DFT results

[r2SCAN] terbium dysprosium sulfide (Tb3Dy2S6) (space group C2/m, #12): E_form = -2.38 eV per atom
[r2SCAN] L21 GaCo2Sc: E_form = -0.35 eV per atom
[HSE06] intermetallic Ba3Sn2 (space group P43212, #96): E_form = -0.74 eV per atom
[PBEsol] scandium bismuth sulfide (Sc3Bi2S) (space group Immm, #71): E_form = -1.08 eV per atom
[r2SCAN+rVV10] magnesium indium telluride (Mg2In2Te5) (space group C2, #5): E_form = -0.68 eV per atom
[r2SCAN] yttrium hafnium zirconium nitride (YHfZr2N4) (space group Cmmm, #65): E_form = -1.95 eV per atom
[r2SCAN] Y4P3S (space group I4/mmm, #139): E_form = -2.04 eV per atom
[r2SCAN] intermetallic Ta8Sn (space group I4/mmm, #139): E_form = -0.01 eV per atom
[HSEsol] Zn16GeSi16Sb31 (space group C2): E_form = -0.01 eV per atom
[r2SCAN+rVV10] calcium lanthanum telluride (CaLa2Te3) (space group P-3m1, #164): E_form = -1.85 eV per atom
[r2SCAN+rVV10] antifluorite Li2Se (space group Fm-3m, #225): E_form = -1.42 eV per atom; vs lab value: formation enthalpy = -96 kcal/mol (298 K)
[r2SCAN+rVV10] SnGa4Sb2Se (space group I-4, #82): E_form = -0.21 eV per atom
[r2SCAN] intermetallic Fe3Pd8 (space group Cmmm, #65): E_form = -0.15 eV per atom
[r2SCAN] Ce3Ni2Sn7 (space group Cmmm): E_form = -0.61 eV per atom
[HSE06] silver magnesium indium telluride (AgMg2InTe4) (space group I-42m, #121): E_form = -0.72 eV per atom
[r2SCAN] MgCu2-type Pt2Ba: E_form = -0.86 eV per atom